Computed values

an M-phase (P21/c) ZrO2 (011) film with 8 layers of metal ions and vacuum on both sides (in-plane lattice relaxed, with areas as cut, bare) was studied in PBEsol on r2SCAN+rVV10 geometries (remark: not checked against measurements), where its surface energy σ (mean of both faces) equals 1.47 J m⁻², its E − E(bulk monoclinic P21/c) equals 434.8 meV per cation and its vacuum-level difference ΔE_vac between the two sides (absolute value) equals 0.00 eV.
Within LDA on r2SCAN+rVV10 geometries, an M-phase (P21/c) Hf0.5Zr0.5O2 (010) film with 6 layers of metal ions and vacuum on both sides (Hf and Zr in alternate planes, in-plane lattice relaxed, with areas as cut, bare) (remark: not checked against measurements) is found to have a surface energy σ (mean of both faces) of 1.56 J m⁻², an E − E(bulk monoclinic P21/c) of 430.9 meV per cation and a vacuum-level difference ΔE_vac between the two sides (absolute value) of 0.03 eV.
The (010) surface of NiSi (Pnma) (axes: 5.2 × 3.4 × 5.6 Å) was studied in optB88-vdW//rev-vdW-DF2 (remark: not checked against measurements), where its surface energy σ equals 1.92 J m⁻².
Within r2SCAN+rVV10 on rescaled PBEsol geometries, the (501) facet of titanium(III) nitride (Fm-3m) (unreconstructed, vicinal to (100)) (remark: not checked against measurements) is found to have a surface energy σ of 2.14 J m⁻².